Calculated properties

According to DFT (r2SCAN), Hf at the Cu/α-Al2O3 coincidence phase boundary, (111) plane of Cu against the Al-terminated (0001) plane of α-Al2O3 (most compressed Cu site substituted (one solute per 0.72 nm²), 13:4 commensurate cells, misorientation 13.9°, Al2O3 strains -4.2% and -4.2%) (remark: not checked against measurements; an idealized interface, with no sites tried inside the Al2O3; the cell's two interfaces act on each other across the thin layer) has a segregation energy from a substitutional site in bulk Cu (negative if bound) of -2.04 eV. According to DFT (r2SCAN), substitutional N on the O site near the interface of Al2O3 on Al0.25Ga0.75N(0001) (depth 1.0 Å in the amorphous Al2O3 from interface 1 (Ga-polar (0001) Al0.25Ga0.75N/a-Al2O3), site with 2 Al and 1 Ga neighbours) (remark: one site in one model; shallow levels aren't counted; a nearby site is lower; a lower state of another sort isn't counted; includes a wider rearrangement of the stack) has a stable charge with the Fermi level at the VBM of Al0.25Ga0.75N of 3 e and a stable charge with the Fermi level at the CBM of Al0.25Ga0.75N of -1 e. At the rev-vdW-DF2//r²SCAN+rVV10 level, the reaction NMe2* + H* → HNMe2 (ligand's removal by adsorbed hydrogen; following HNMe2 → NMe2* + H*) on W(110) clean surface (lateral cell area of 1.13 nm²) (remark: not checked against measurements) shows a reaction energy (to the separated products) of 2.15 eV. According to r²SCAN + a Boltzmann size-effect model, WNi4 in I4/m ((101) top surface, current along [11-1], single crystal with fully diffuse surfaces) (remark: not checked against measurements; its bulk resistivity comes from a calculation that missed its lab check) has a thin-film resistivity at 295 K (5 nm thick) of 46.1 μΩ cm, a thin-film resistivity at 295 K (10 nm thick) of 38.1 μΩ cm and a thin-film resistivity at 295 K (20 nm thick) of 34.0 μΩ cm. According to PBEsol on HSE06 geometries, interstitial H in zinc-blende InP in F-43m (charge 0, spin 1/2, about C3v symmetry, nucleus: P with 4 In at 2.55 to 2.58 Å, 2.58 Å from the atom with the most spin, mean of 3 alike) (remark: this charge is never the stable one; the isotropic part lacks core polarization; in a test radical the isotropic part was over 25% off the all-electron value) has an isotropic ³¹P hyperfine coupling a of 160 MHz and an axial ³¹P hyperfine coupling b (A∥ = a + 2b) of 17.7 MHz. At the HSE06 on r²SCAN geometries level, a Ga atom (bonded to 4 O; 3.33 Å from the defect) at an O vacancy holding two H (charge 0; as two H on metals; the missing O was bonded to 3 Ga; nearest metals Ga at 1.8 Å, Ga at 1.9 Å, Ga at 2.0 Å, Ga at 2.8 Å and Ga at 3.2 Å) in a-Ga2O3 (remark: such values missed their lab check; a learned potential made the glass) shows a quadrupole coupling C_Q of ⁷¹Ga of -15.4 MHz. According to ωB97M-V//ωB97X-D3(BJ), the protolytic elimination of HI from TaI5 + PH3 to form Ta(PH2)I4 in the gas phase (remark: this method missed its lab check on transition metals' reaction enthalpies) has a reaction enthalpy at 298 K of 63.2 kJ/mol, a Gibbs energy of reaction at 100 °C and 1 bar of 60.7 kJ/mol, a Gibbs energy of reaction at 200 °C and 1 bar of 59.4 kJ/mol, a Gibbs energy of reaction at 300 °C and 1 bar of 58.0 kJ/mol and a Gibbs energy of reaction at 400 °C and 1 bar of 56.3 kJ/mol. According to r²SCAN on HSE06 geometries, vanadium (V, which isn't a vacancy) on Ga's site in zinc-blende GaAs in F-43m (charge 0, spin 1, about Td symmetry, nucleus: As with 4 Ga at 2.45 to 2.46 Å, 6.18 Å from the atom with the most spin, mean of 12 alike) has a quadrupole coupling eQVzz/h of ⁷⁵As of 1.73 MHz and a net spin on the atom (in its Voronoi cell) of -0.003 electrons. According to optB86b-vdW on r²SCAN geometries, a Sb substitutional on Ir (Sb_Ir) in AlIr in Pm-3m, #221 (remark: not checked against measurements; may not be converged with the cell's size) has a solution energy (against bulk Sb and bulk Ir) of 5.12 eV. At the r²SCAN+rVV10//rev-vdW-DF2 level, the reaction Cu(hfac)(cod)* → Cu(cod)* + hfac* on Al-terminated θ-CuAl2(001) precovered with 1.6 hfac per nm² (1.83 nm² cell, cod: 1,5-cyclooctadiene, hfac: hexafluoroacetylacetonate) (remark: the same calculation in rev-vdW-DF2 missed its lab check on clean surfaces' barriers; the barrier may be far too high, as the path may not begin at the reactant's lowest pose; the surface itself rearranges; the layer rearranges into a higher form than its reference, and a lower one may exist) shows an energy of the transition state relative to the gas-phase reactant of -1.93 eV. According to hybrid DFT (HSE06), the Sc-vacancy pair (Sc_Hf–V_O) in ferroelectric orthorhombic hafnia (charge +2, spin 1/2, on the O site with 3 Hf at a mean 2.10 Å, about C1 symmetry, nucleus: O with 3 Hf at 2.10 to 2.14 Å, 2.59 Å from the atom with the most spin) (remark: the electron may be partly the host's own) has an isotropic ¹⁷O hyperfine coupling a of -6.59 MHz, an axial ¹⁷O hyperfine coupling b (A∥ = a + 2b) of -6.35 MHz, a quadrupole coupling eQVzz/h of ¹⁷O of 1.13 MHz, a field-gradient asymmetry η of 0.64, a net spin on the atom (in its Voronoi cell) of 0.034 electrons and a net s spin on the atom (in its PAW sphere) of 0.001 electrons. At the r²SCAN molecular dynamics level, the recoil ejection of AlF from the surface of bare α-Al2O3(0001) treated so that O is replaced by 2 F (10.2 per nm²) (kick along the outward surface normal applied to AlF as a unit, bridging ligands included, 1 Al-O, 3 Al-F and 1 F-Al surface bonds, Al 2.74 Å beneath the topmost atom, 1.37 nm² supercell, T = 0 K) (remark: not checked against measurements) shows an outward kinetic energy left to the AlF3 once it has escaped (estimated after a recoil of 19.17 eV) of 0.26 eV and an outward kinetic energy left to the AlF3 once it has escaped (estimated after a recoil of 20.22 eV) of 0.59 eV. According to DFT (r2SCAN), the Sc-N pair (Sc_Al–N_i) in aluminum nitride (AlN) (charge +2, C1 but nearly Cs symmetry, local vibrational mode: the only one, mainly a stretch of N-N) has an isotope shift of the harmonic wavenumber (¹⁵N in place of ¹⁴N at the defect's N) of -30.9 cm-1 and an isotope shift of the harmonic wavenumber (¹⁵N in place of ¹⁴N at an N 1.19 Å from the defect's N) of -30.5 cm-1. According to TASK on r²SCAN+rVV10 geometries, 2H-WS2 (P63/mmc) with Te on 2.08% of the S sites (7.7×10²⁰ cm⁻³) (bulk layered crystal, periodic array of neutral dopants, at the undoped r2SCAN+rVV10 lattice, no spin-orbit coupling) (remark: not checked against measurements) has a shift of the valence band edge on doping (aligned at the host's cores) of 0.010 eV, a spectral weight kept by the valence band edge of 99 %, a share of the valence band edge on Te of 0.6 %, a shift of the conduction band edge on doping (aligned at the host's cores) of -0.030 eV, a spectral weight kept by the conduction band edge of 97 % and a share of the conduction band edge on Te of 1.9 %. At the optB88-vdW level, molybdenum disulphide (MoS2) in P6_3/mmc, #194 (2H, uniaxial tensile stress along [0001]) (remark: not checked against measurements) shows an engineering tensile strain at the peak stress of 12.5 %. According to DFT (PBEsol), the band of the bend of CH bonded to two C, Pt and Ru (mixed with the C-C stretch of CH bonded to two C, Pt and Ru; the 5th highest in wavenumber of 8 such; 2 modes per cell) at the reacting site after the step Pt(MeCp)Me3 → C9H15Pt* + H* (Pt(MeCp)Me3 dissociates at a C-H bond of the ring's methyl) on bare Ru(0001) (1.0 nm² cell) (remark: such values missed their lab check in r2SCAN+rVV10; the product may have lower forms) has a harmonic wavenumber (intensity-weighted mean) of 983 cm-1. At the LAK on r²SCAN geometries level, α-Ga2O3:Ti (R-3c) with Ti_Ga on 6.25% of Ga sites, 2.6×10²¹ cm⁻³ (neutral dopant array, unrelaxed cell (undoped r2SCAN lattice), site symmetry 1, SOC off) (remark: not checked against measurements; another form is close in energy, and other methods may prefer it) shows a mean energy of the second-lowest minority-spin Ti d level in the conduction band (above the valence band edge) of 6.62 eV, a bottom of the second-lowest minority-spin Ti d level in the conduction band (above the valence band edge) of 6.45 eV, a top of the second-lowest minority-spin Ti d level in the conduction band (above the valence band edge) of 6.81 eV, a filling of the second-lowest minority-spin Ti d level in the conduction band of 0.0 % and a share on Ti of the second-lowest minority-spin Ti d level in the conduction band of 68 %. At the hybrid DFT (HSE06) level, Cu on Y's site in cubic Y2O3 in Ia-3 (charge -1, spin 1/2, on the Y site with 6 O at a mean 2.28 Å, about C1 symmetry, nucleus: O with 1 Cu at 2.13 Å and 3 Y at 2.24 to 2.34 Å, 2.13 Å from the atom with the most spin) shows a net p spin on the atom (in its PAW sphere) of 0.065 electrons. According to HSE06 ΔSCF, a Si atom (bonded to 3 O at 1.61 to 1.62 Å and 1 Si at 2.31 Å; bonded to the added O; 0.2 Å into the Si from the Si/SiO2 interface at the channel's upper face) at interstitial O (charge 0; 0.8 Å into the Si from the Si/SiO2 interface at the channel's upper face) in a stack of Si(001)/SiO2/HfO2 stack (remark: atoms' shifts narrowly missed their lab check; one small model of the interface; the frozen core made Si's shifts 12% too large in test molecules) has a core-level Si 2p binding-energy shift (relative to the mean line inside the Si without the defect) of 2.25 eV. According to DFT (r2SCAN), an O vacancy holding one H in amorphous Sn-Zn oxide (Sn:Zn = 1:1) (charge 0, with H bonded to Sn at 1.74 Å, and 2.89 Å from the nearest O) (remark: a learned potential made the glass) has a Bader charge of H of -0.38 e. According to hybrid DFT (HSE06), the N-Ta pair (N_O–Ta_Zr) in monoclinic zirconium dioxide in P2_1/c, #14 (charge -1, spin 1/2, on the O site with 4 Zr at a mean 2.21 Å, about C1 symmetry, nucleus: Zr with 7 O at 2.05 to 2.29 Å, 3.48 Å from the atom with the most spin) (remark: hardly checked against measurements for such a metal; the isotropic part is numerically unsure by about 3 MHz; the isotropic part lacks core polarization) has a principal ⁹¹Zr hyperfine value (smallest in size) of -8.30 MHz, a principal ⁹¹Zr hyperfine value (middle in size) of -9.65 MHz and a principal ⁹¹Zr hyperfine value (largest in size) of -10.2 MHz. According to r²SCAN with half a core hole, an O atom (neighbours Ga at 1.94 Å (which has 5 O), Zn at 2.09 Å (4 O), In at 2.23 Å (6 O), In at 2.38 Å (6 O)) in a-InGaZnO (In:Ga:Zn = 1:2:1) (melt-quench model no. 7, without defects, 1 eV smearing, energy calibration from the experimental ZnO peak position) (remark: such values missed their lab check; a learned potential made the glass) has an onset of the O K-edge absorption (where the cross-section reaches 0.25 Mb) of 531.57 eV, a centroid of the O K-edge absorption (over 528 to 548 eV) of 538.74 eV, a peak energy of the O K-edge absorption (1st of 3 peaks) of 533.9 eV, a peak energy of the O K-edge absorption (2nd of 3 peaks) of 537.8 eV and a peak energy of the O K-edge absorption (3rd of 3 peaks) of 540.2 eV. At the PBEsol on HSE06 geometries level, the Al-H pair (Al_La–H_i) in hexagonal lanthana in P-3m1, #164 (charge 0, spin 1/2, about C1 symmetry, nucleus: La with 7 O at 2.33 to 2.80 Å and 1 H at 2.69 Å, with the most spin) (remark: this charge is never the stable one; the cell is far too small for this state; the isotropic part lacks core polarization) shows an isotropic ¹³⁹La hyperfine coupling a of 56.1 MHz and an axial ¹³⁹La hyperfine coupling b (A∥ = a + 2b) of 10.3 MHz. According to HSE06 on r²SCAN geometries, an O atom (bonded to 3 In and 1 Zn; to 3 In without the defect; 3.51 Å from the defect) at an O vacancy holding one H (charge +1; as H on metal; the missing O was bonded to 2 In and 2 Ga; nearest metals In at 2.1 Å, Ga at 2.2 Å, Ga at 2.4 Å, In at 2.5 Å and Zn at 2.9 Å) in a-InGaZnO (In:Ga:Zn = 2:3:1) (remark: such values missed their lab check; a learned potential made the glass) has a quadrupole coupling C_Q of ¹⁷O of 4.99 MHz.